Computed values

formula, symmetry, functional, mass per unit volume [g/cc], mean distance to the closest neighbouring atom [Å], a-axis length [Å], cell length b [Å], c [Å], Cr–neighbour distance averaged over the 5 closest atoms [Å]
Cr3OsS4, "P-1, #2", DFT-r2SCAN, 7.079, 2.253, 6.080, 6.114, 6.140, 2.320